DFT results

compound, symmetry, system, theory, remark, result
uncovered TiN(100) compared with amorphous Al₂O₃ having an OH density of 7.2 nm⁻², -, "initial uptake of bis(ethylbenzene)molybdenum after the inhibitor pyridine (100 Pa; a full layer wherever it stays), precursor partial pressure 10 Pa", transition-state theory on optB88-vdW//r2SCAN+rVV10 (no better than guessing on published processes), "r2SCAN+rVV10 missed its lab check on sticking probabilities; first steps on ideal surfaces, not a film's selectivity; one patch of a glass that a learned potential made; the limits are for a further step that takes 1 s or no time; the slab has a lower form; this approach missed its lab check on selectivity; uptake on Al2O3 may be too low; uptake on TiN(100) is rough", lower limit of log10 of the uptake rate on TiN(100) over that on Al2O3 (150 °C) -26.2; lower limit of log10 of the uptake rate on TiN(100) over that on Al2O3 (250 °C) -15.7; lower limit of log10 of the uptake rate on TiN(100) over that on Al2O3 (350 °C) -13.1; upper limit of log10 of the uptake rate on TiN(100) over that on Al2O3 (150 °C) -19.1; upper limit of log10 of the uptake rate on TiN(100) over that on Al2O3 (250 °C) -12.9; upper limit of log10 of the uptake rate on TiN(100) over that on Al2O3 (350 °C) -8.5
reactant complex of the gas-phase oxygen transfer Co(CO)2(NO) + N2O → CoO(CO)2(NO) + N2, -, total electron spin 0, ωB97X-D3(BJ), spin-contaminated, entropy at 298 K and 1 bar relative to the separated reactants -143.4 J/(mol K); Co-N distance (additional bond between the two reactants) 2.06 Å; Co-N Mayer bond order (additional bond between the two reactants) 0.26; total Hirshfeld charge on the first reactant's atoms -0.12 e; magnitude of the net spin population on the first reactant's atoms 0.00
polar orthorhombic (Pca21) Hf0.5Zr0.5O2 with Lu on 6.25% of the cation sites and compensating vacancies on 1.56% of the O sites, -, "(001) film at -2% biaxial strain, one quasi-random Hf15Zr15Lu2O63 cell, single domain, axis 1 the long one and 3 along the polarization as counted from fluorite", r2SCAN meta-GGA, not checked against measurements, "piezoelectric constant d33,f of a clamped film (along its normal) -1.43 pm/V"
aqueous cleavage of the Si-O bond of SiF3-OSO2OH (a cluster model of SiO2 in sulfuric acid) by HF with H3O⁺, -, "1 M pre-complexed etchant, +3 explicit H2O, associative route", r2SCAN-D4/SMD//B3LYP-D4, this method missed its lab check, "Gibbs energy barrier at 25 °C (largest rise from the reactants or any minimum reached first) 17.4 kJ/mol; log10 of the Eyring rate per bond in s⁻¹ (25 °C, 1 mol/L of preassociated etchant) 9.8"
4H-carborundum, "P6₃mc, hexagonal", "C self-interstitial neighboring P replacing Si (Cᵢ–P_{Si}), 4H polytype, charge -1, C1 but nearly Cs symmetry, local vibrational mode: the 3rd highest of 3, in a phonon gap", r2SCAN meta-GGA, "its lab check passed, but had no case like this", isotope shift of the harmonic wavenumber (¹³C in place of ¹²C at the defect's C) -2.3 cm-1; isotope shift of the harmonic wavenumber (¹³C in place of ¹²C at a C 1.83 Å from the defect's P) -5.0 cm-1
zinc-blende AlN doped with 6.25% Zn on the cation sublattice and compensated by 2.08% vacancies on the N sublattice, -, "no applied stress, one SQS realization with cell contents Al₄₅Zn₃N₄₇", GGA-PBEsol, not checked against measurements, energy relative to the wurtzite phase 25.2 meV per formula unit
hydrolytic cleavage of Si(OSiH₃)₂(CH₃)-OSiH₃ (model cluster for low-k SiOCH) at its Si–O bond with the aid of HF in aqueous medium, -, "3 extra explicit H2O, [etchant] = 1 M, direct route, no adduct", ωB97M-V/SMD//B3LYP-D4, this method missed its lab check, "Gibbs energy of the reactant complex relative to the separated reactants (25 °C) 33.5 kJ/mol; Gibbs energy of the transition state relative to the separated reactants (Si-O forms, Si-O breaks and 5 H transfers, 25 °C) 105.0 kJ/mol; Gibbs energy of the product complex relative to the separated reactants (25 °C) 41.7 kJ/mol"
bare Pnma-NiSi(010) (shortest cell edge along b), -, "Si atom (in SiH2; bonded to 2 H, and to 2 Si of the surface) of reacted SiH2I2 (split into SiH2 (on Ni and Si), I (on Ni) and I (on Si)), at a coverage of 0.89/nm²", r2SCAN ΔSCF on r2SCAN+rVV10 geometries, "not checked against measurements; the thin slab distorts; the surface is metastable, as it has a lower form; other products may be lower", "core-level Si 2p3/2 binding-energy shift (relative to Si bonded to 2 H and 2 I in gaseous SiH2I2, after adding the adsorbate-free surface's work function) -3.72 eV; initial-state part of the Si 2p3/2 shift (relative to Si bonded to 2 H and 2 I in gaseous SiH2I2, after adding the adsorbate-free surface's work function) -0.91 eV; final-state (screening) part of the Si 2p3/2 shift (relative to Si bonded to 2 H and 2 I in gaseous SiH2I2, after adding the adsorbate-free surface's work function) -2.81 eV"
CrB-type ScSi, Cmcm, -, PBEsol + Boltzmann transport, the same calculation in r2SCAN missed its lab check, "electron mean free path at 295 K, as ρλ over the phonon-limited resistivity (along a) 8.92 nm; electron mean free path at 295 K, as ρλ over the phonon-limited resistivity (along b) 10.1 nm; electron mean free path at 295 K, as ρλ over the phonon-limited resistivity (along c) 8.11 nm; current-weighted electron mean free path at 295 K (along a) 9.22 nm; current-weighted electron mean free path at 295 K (along b) 10.4 nm; current-weighted electron mean free path at 295 K (along c) 8.70 nm"
amorphous InGaZnO₄ with a low mass density of 5.53 g cm⁻³, -, "O atom (bonded to 2 Ga and 3 Zn at 1.86 to 2.35 Å), pristine structure from quench run 3", r2SCAN with semicore states, such values missed their lab check; a learned potential made the glass, quadrupole coupling C_Q of ¹⁷O 1.05 MHz
Si-terminated IrSi(011) slab with Pt substituted at one Si site 2.7 Å below the surface, -, axes chosen so that b < a < c, rev-vdW-DF2, "this method missed its lab check on pure metals; reference state: a whole plane shifted sideways, so it may depend on the slab's size", "segregation energy (from the like site 4.5 Å deep, negative if this site is favored) 0.17 eV"
(0001) surface of β-Si₃N₄ with 6.0 OH and 6.0 NH groups per square nanometre, -, "tetrakis(dimethylamido)hafnium adsorbed on a full inhibitor layer of (dimethylamino)trimethylsilane (bound by SiMe3(NMe2) + H* → SiC3H9* + C2H7N; 2.0 per nm²), supercell area 1.50 nm², p_gas = 10 Pa", transition-state theory on optB88-vdW//r2SCAN+rVV10, not checked against measurements; the slab has a lower form; with estimated vibrations, "log10 of the equilibrium fractional coverage by the intact molecule, ignoring reactions (250 °C) -9.2"
hydrogenated amorphous silicon carbonitride (SiCN:H) with 21% H (modelled as Si46N32C26H28), -, "one CO2 molecule, at one cell's bottleneck, centred 1.41 Å from the nearest atom of the undisturbed glass, closest contact C to H 1.91 Å", r2SCAN+rVV10, "not checked against measurements; the glass is a bond-switching model; for the intact gas, which may also react with the glass; the gas reacts beyond the saddle", "barrier to permeation (highest point of the easiest path through the glass, relative to the free gas) 2.10 eV; barrier to diffusion (highest point of the easiest path through the glass, relative to the lowest site) 1.67 eV; zero-point correction to the barrier to permeation 0.04 eV"
neutral complex [Ta(C₇H₃NO₄)(OH)₃(H₂O)] in water, -, "pentagonal bipyramidal, singlet, ligand bound by 2 carboxyl O and 1 ring N; ligand, in any protonation state: dipicolinate", B3LYP-D4/C-PCM with no outer waters, -, highest harmonic wavenumber 3825 cm-1
isolated Zn⁰–Pt⁰ atom pair, -, "lowest electronic state found, positive when Pt carries the partial positive charge", scalar-relativistic r2SCAN, -, dipole moment (0.35 Å apart) -3.85 D; dipole moment (0.4 Å apart) -3.84 D; dipole moment (0.45 Å apart) -1.91 D; dipole moment (0.5 Å apart) -0.22 D; dipole moment (0.6 Å apart) 0.70 D; dipole moment (0.7 Å apart) 1.03 D
one Na atom on free-standing monolayer h-BN with a four-atom hole (one B and its three neighbours), -, -, rev-vdW-DF2 on r2SCAN+rVV10 geometries, not checked against measurements, barrier to pass through the sheet from where it lands 0.55 eV
P substituting for Ni at the Σ5 (310)[001] symmetric tilt grain boundary in CsCl-type NiAl, -, 1.29 solute atoms per nm², PBEsol + Landauer transport, the same calculation in r2SCAN missed its lab check on pure metals' clean boundaries; may not be converged, specific resistance added to the clean boundary's 0.17 fΩ m²; specific resistance 0.725 fΩ m²; mean electron reflection probability 42.2 %; Landauer conductance per area 0.5816 ×10¹⁵ S/m²
gas-phase dissociative ionization e⁻ + Ni(OH)(Me-amd) → Ni(OH)⁺ + Me-amd + 2 e⁻, -, "Me-amd: N,N'-dimethylacetamidinato", r2SCAN-D4//ωB97X-D3(BJ), not checked against measurements, thermochemical threshold energy at 0 K 12.08 eV
"Si(111), with one H on each top Si atom", -, "reaction Si-H* + AlMe3 → Si-AlMe2* + CH4 (ligand exchange on a hydrogen-ended surface), 1.15 nm² cell", transition-state theory on HSE06-D3(BJ)//r2SCAN+rVV10 with a CCSD(T) cluster correction, not checked against measurements, "log10 of the rate constant of crossing the barrier in s⁻¹ (from the adsorbed state, 300 °C) 0.3; log10 of the rate constant of crossing the barrier in s⁻¹ (from the adsorbed state, 400 °C) 2.0"
zirconium adatom on the silicon-terminated (021) face of C49-phase ZrSi₂, -, unreconstructed surface, r2SCAN meta-GGA, "not checked against measurements; a lower path may exist; a lower form of the defect may exist; uses lower magnetic states in which it wasn't relaxed; another, rearranged cut of this plane is lower; this ideal face wouldn't be stable in equilibrium", Vineyard attempt frequency (across [100]) 5.1 THz; magnitude of the saddle's imaginary frequency (across [100]) 1.9 THz
intermediate in the aqueous cleavage of the Si-O bond of Si(OH)3-OB(OH)3⁻ (a cluster model of borosilicate glass) by acid hydrolysis with H3O⁺, -, "3 further explicit waters, etchant at 1 mol/L, associative path; at this point: adduct", ωB97M-V/SMD//B3LYP-D4, -, Si-O Wiberg bond order (bond to the leaving group) 0.44; intrinsic atomic orbital charge on the central Si 1.89 e; intrinsic atomic orbital charge on the leaving O -0.73 e
Pca2_1 ZrO₂ (010) slab in vacuum (6 cation layers), -, "polar axis ∥ c, double-sided NH₃ adsorption at 1 per 27 Å² per face", HSE06 on r2SCAN+rVV10 geometries, not checked against measurements; sensitive to the arrangement of H; the k-mesh can miss a band edge, ionisation energy (mean of both faces) 6.19 eV; electron affinity (mean of both faces) 0.85 eV; calculated band gap (counting any surface states) 5.34 eV
Cu, Fm-3m, Au on Cu's site at the intrinsic stacking fault on (111), RPBE on r2SCAN geometries, not checked against measurements, "segregation energy (on the site nearest the fault plane, negative if bound) -0.009 eV"
reaction 13/6 NbSi2(s) + Nb(CH3O)5(g) → 5/2 SiO2(s) + 19/6 NbC(s) + 11/6 SiC(s) + 15/2 H2(g), -, -, optB88-vdW//rev-vdW-DF2, "this method missed its lab check, putting depositions too far uphill", electronic reaction energy -9.57 eV; reaction free energy with each gas at 1 bar (200 °C) -13.88 eV; reaction free energy with each gas at 1 bar (300 °C) -14.44 eV; reaction free energy with each gas at 1 bar (400 °C) -15.02 eV
wurtzite GaN with Gd on 8.33% of the cation sites, -, "(0001) film at -1% biaxial strain, one quasi-random Ga44Gd4N48 cell", r2SCAN+rVV10, -, density 6.477 g/cm³; effective polar phonon frequency (perpendicular to c) 544 cm-1; effective polar phonon frequency (along c) 508 cm-1
α-cristobalite SiO₂(101) surface with 4.9 single silanol groups per nm², -, "gain peak (mostly the O-H stretch of weakly hydrogen-bonded OH bonded to Si) in the infrared difference spectrum (after less before, reacting groups only, field normal to the surface, 20 cm-1 line width) of the step O-H* + GaMe3 → O-GaMe2* + CH4, 1.6 nm² surface cell", r2SCAN+rVV10, not checked against measurements; the product may have lower forms, "infrared intensity gained (per cell, as that of one line of the same height) 11 km/mol"
bond scission in CH₃NH₂* yielding CH₂NH₂* + H* on Si-terminated HfSi(210) (axes chosen so that b < c < a), -, -, optB88-vdW//rev-vdW-DF2, the same calculation in rev-vdW-DF2 missed its lab check, activation barrier from the adsorbed reactant 1.37 eV; energy of the transition state relative to the gas-phase reactant -0.15 eV
"Mo(110), with half a layer of O in threefold hollows (2×1)", -, "C atom (bonded to 3 H and Hf) of intact adsorbed HfCp2Me2, coverage 0.89 per nm²", r2SCAN ΔSCF on r2SCAN+rVV10 geometries, "not checked against measurements; at best metastable, as a reacted form is lower", "initial-state part of the C 1s shift (relative to C bonded to 3 H and Hf in gaseous HfCp2Me2, after adding the adsorbate-free surface's work function) 1.82 eV"
polar orthorhombic (Pca21) ZrO2 with uncompensated vacancies on 3.12% of the O sites, -, "(111) film at +2% biaxial strain, Zr32O62 cell", DFT-LDA, not checked against measurements, lattice constant a 5.254 Å; lattice constant b 5.057 Å; lattice constant c 5.044 Å
"SiBCN glass (H atomic fraction 8%, model stoichiometry Si₂₈B₂₄N₅₄C₈H₁₀)", -, "reaction B-N + NH3 → B-NH2 + H-N of one molecule with one B-N bond, for a typical B–N bond of 1.44 Å, with 2 N and 1 C neighbors on the attacked B and 2 B and 1 Si on the leaving N, whose other bonds make angles of 98° and 129° with this bond", transition-state theory on r2SCAN+rVV10, not checked against measurements; the glass is a bond-switching model; this glass's gap and easiest reactions may be those of defects; may be several orders of magnitude too high; the attacked bond doesn't fully break; no tunnelling or back reaction, "log10 of the rate constant in s⁻¹ (once the molecule is beside the bond, 25 °C) -5.8; log10 of the rate per bond in s⁻¹ (in equilibrium with the gas at 1 bar, 25 °C) -11.0"
gaseous AlBr3(OMe2), -, name: tribromo(dimethyl ether)aluminium, ωB97X-D3(BJ), -, shortest Al-Br distance (center to ligand) 2.260 Å; longest Al-Br distance (center to ligand) 2.270 Å; Al-O distance 1.914 Å; smallest Br-Al-Br angle 115 degrees; largest Br-Al-Br angle 116 degrees; smallest Br-Al-O angle 100 degrees
one Cl atom on free-standing monolayer h-BN with a divacancy, -, -, transition-state theory on HSE06-D3(BJ) on r2SCAN+rVV10 geometries, "not checked against measurements; bonds of the sheet break open; only between two bound sites, not for getting free; leaving the opening costs more; rough, by a factor of ten or more; no tunnelling", "log10 of the rate of crossing the barrier through the sheet in s⁻¹ (from where it lands, 25 °C) -0.1; log10 of the rate of crossing the barrier through the sheet in s⁻¹ (from where it lands, 400 °C) 6.9"